DFT results

compound; symmetry; case; observed; method; remark; result
SrNbO3; Pnma; (111) surface; -; DFT (r2SCAN); -; surface energy γ 1.5 J/m²
hexagonal Zr5Pt3; P63/mcm, no. 193; -; -; DFT (r2SCAN); -; "modulus of rigidity 43 GPa; elastic modulus 117 GPa"
orthorhombic RaSiN2; Cmce, no. 64; -; -; DFT (r2SCAN); -; enthalpy of formation -1.3 eV per atom
tetragonal Ca2SiB2O7; P-421m, no. 113; -; -; DFT (r2SCAN); -; enthalpy of formation -3.1 eV per atom
GdV2O4; I41/amd; -; -; hybrid DFT (HSE06); -; mean atomic volume 12 Å³/atom
Y3AlO6; Cmc21; -; -; DFT (r2SCAN); -; net magnetic moment μ 0.0 μB/atom
tetragonal TaAu4; I4/mmm, no. 139; -; -; r²SCAN, harmonic; -; "min. optical phonon freq. at Γ (DFT-r2SCAN, neg. if imag.) 45 cm^-1; max. phonon frequency at q = 0 (r2SCAN, without NAC) 168 cm^-1; r2SCAN minimum phonon frequency ω_min over cell-doubling modes (< 0 if imaginary) 22 cm^-1; r2SCAN imaginary soft-mode frequency (most negative value, 0 if none) 0 cm^-1; r²SCAN maximum phonon frequency ω_max 168 cm^-1; mean phonon wavenumber at the r²SCAN level 97 cm^-1"
orthorhombic MoCoB; Pnma, no. 62; -; -; DFT-PBEsol; -; "modulus of rigidity 193 GPa; elastic modulus 486 GPa"
AgIn3As2S2; P-4m2; -; -; r²SCAN+rVV10; -; mean atomic volume 26 Å³/atom
CuNi3O6; Cmmm; -; -; PBEsol+DMFT at 600 K, paramagnetic; -; "maximum DMFT instantaneous local moment √⟨m_z²⟩ 1.39 Bohr magnetons; largest dynamically screened local magnetic moment along a single axis in the paramagnetic phase (DMFT) 0.88 Bohr magnetons; gap in the paramagnetic DMFT spectral function 0.0 eV"
LiMgAl2; Fm-3m; -; -; DFT (r2SCAN); -; enthalpy of formation 0.0 eV per atom
MAB phase manganese aluminum boride(010) surface; -; -; -; DFT (r2SCAN); -; vacuum work function 4.0 eV
tetragonal MgBeSi2P4; I-4, no. 82; compare: mixture; -; DFT (LDA); -; band gap calculated within the local density approximation 1.10 eV
cubic chromium tetraboride; Im-3m, no. 229; -; -; DFT (r2SCAN); -; "modulus of rigidity 143 GPa; elastic modulus 350 GPa"
hexagonal Sc2SnC; P63/mmc, no. 194; -; -; r²SCAN+rVV10; -; "D_calc 5.07 g/cm³; cohesive energy (E_coh) 5.72 eV per atom; DOS(E_F) 0.403 per eV per atom"
cubic ordered CoGa0.5Al0.5(210) surface; Fm-3m, no. 225; -; -; DFT (r2SCAN); -; vacuum work function 4.4 eV
monoclinic Th2OsSn(100) surface; P21/m, no. 11; -; -; r²SCAN+rVV10; -; vacuum work function 3.8 eV
hexagonal KMgP; P63/mmc, no. 194; -; -; DFT (r2SCAN); -; mean atomic volume 27 Å³/atom
SeS7; P-1; -; -; diffusion Monte Carlo on cohesion (with LDA's fixed nodes, against r²SCAN+rVV10); -; diffusion Monte Carlo correction to the cohesive energy -0.17 eV per atom
orthorhombic GdY3V4O16; C222, no. 21; -; -; DFT (r2SCAN); -; mean atomic volume 13 Å³/atom
monoclinic Ni2V8O15; C2/c, no. 15; -; -; DFT (r2SCAN); -; "maximum on-site magnetic moment 1.51 Bohr magnetons; μ_0M_s 0.48 T; unsigned degree of spin polarisation at E_F 100 %; energy by which FM order is favored over the best competing order -43 meV per magnetic atom"
Sr3Fe3TaSi2O14; P321; -; -; r²SCAN+U; -; bulk modulus 98 GPa
Sc6Fe2In; Immm; -; -; DFT (r2SCAN); -; bulk modulus 67 GPa
tetragonal AgCuZnGeTe4(213) surface; I-4, no. 82; -; -; r²SCAN+rVV10; -; surface energy γ 0.5 J/m²
hillite (Ca2Zn(PO4)2·2H2O); -; (100) surface; -; r²SCAN+rVV10; -; surface energy γ 0.8 J/m²
LaSnBi; Cmcm; -; -; DFT (r2SCAN); -; "modulus of rigidity 33 GPa; elastic modulus 82 GPa"
tetragonal CaLaAlO4(001) surface; I4mm, no. 107; -; -; DFT (r2SCAN); may be polar; surface energy γ 1.3 J/m²
Th3P4-type Nd3Te4; -; -; density 7.41 g/cm³ (cubic, theoretical density); DFT (r2SCAN); -; "D_calc 7.16 g/cm³; energy relative to competing phases 58 meV per atom; DOS(E_F) 0.69 per eV per atom"
FeZn; P4/mmm; -; -; DFT (r2SCAN); -; net magnetic moment μ 1.3 μB/atom
orthorhombic MgV2O5; Cmcm, no. 63; gap: own, wavelength: 589, thickness: 500; -; r²SCAN+U with independent particles and r²SCAN+U's gap, where absorption reaches 1 per μm; by direct transitions alone, 0.17 eV above the indirect gap; absorption onset (α = 1 μm⁻¹) 2.42 eV
Li2SrSiSe4; I-42m; -; -; hybrid DFT (HSE06); -; calculated E_g 2.8 eV
rhombohedral BaSrNI; R-3m, no. 166; -; -; hybrid DFT (HSE06); -; calculated E_g 2.4 eV